Computed values

formula & symmetry & case & method & reduction potential vs. K [V] & first-step K uptake capacity [mAh/g] & oxidative stability limit versus potassium [V] & first-step K extraction capacity [mAh/g] \\
\hline
monoclinic KSbO2 & C2/c & metal: K & r2SCAN & 1.29 & 83 & 1.84 & 69 \\
KCuF5 & P21 & metal: K & r2SCAN & 6.64 & 47 & 6.67 & 136 \\